Simulation summary

Crystal	Symmetry	Case	Method	Remark	³³S A-tensor eigenvalue with the smallest absolute value [MHz]	³³S HFC tensor principal component (intermediate in magnitude) [MHz]	³³S A-tensor eigenvalue with the largest absolute value [MHz]
wurtzite gallium nitride	-	V_Ga-S_N complex, charge 0, spin 1, about C1 symmetry, nucleus: S with 3 Ga at 2.25 to 2.29 Å, part of the defect, 3.07 Å from the atom with the most spin	hybrid DFT (HSE06)	the isotropic part lacks core polarization	15.2	16.4	22.6
C	Fd-3m	Mg on C's site next to S on C's site, charge -1, spin 1/2, about Cs symmetry, nucleus: S with 3 C at 1.71 to 1.84 Å and 1 Mg at 2.12 Å, part of the defect and with the most spin	hybrid DFT (HSE06)	this charge is never the stable one; probably depends on the cell's size; the isotropic part lacks core polarization	-0.41	4.83	76.4